With HSE, we obtain for Ga2SbBi (P-4m2) a calculated E_LUMO − E_HOMO of 0.000 eV. With GGA-PBEsol, we obtain for sodium on the scandium site in thortveitite (Sc2Si2O7) (C2/m) (on 1 of 6 sublattice sites) (remark: doubtful: the cell isn't fully relaxed) an energy of substitution of 8.96 eV. Calculations on the point defect V_{S}^{×} (site 3 of 4) in WNb2TaS8 (P-6m2, #187) (48-atom host supercell) with rVV10 yield an electronic DOS in a window of about ±0.4 eV centered on the Fermi energy of 0.475 states/eV per atom. Calculations on the (100) surface of Cd6S5Te (C2) (6.3 Å film) with Stillinger-Weber (force field) yield a surface energy per unit area of 0.87 J/m2. Calculations on As substituting for Ge (site 2 of 2) in Y8Ge5S (I-4) (1 in 10) with HSE (remark: doubtful: the cells may differ in a second way, such as a distortion that only some of them made, so their differences needn't come from the stated change) yield an electronic DOS in a window of about ±0.4 eV centered on the Fermi energy of 0.597 states/eV per atom. Calculations on Rh4NiZn (C2/m) with PET-OMat-S (machine-learned potential) yield a shear modulus (VRH average) of 92.14 GPa, a VRH-averaged elastic modulus E of 239.8 GPa, a Poisson's ratio (Hill) of 0.301, a polycrystalline longitudinal sound velocity of 5.437 km s⁻¹, a v_t (polycrystal) of 2.900 km s⁻¹ and a θ_D from the mean sound velocity of 404.8 K. Calculations on the point defect Lu_{Sc} in In4Pd2Sc3 (P3, #143) (1 in every 9 substituted) with r²SCAN yield an energy of substitution of -0.06 eV. Calculations on Cd substituting for Al in Zr2InAl (I4/mmm) (1 in 8) with MS0 (remark: doubtful: it includes the strain energy of another functional's geometry) yield an energy of substitution of 0.45 eV.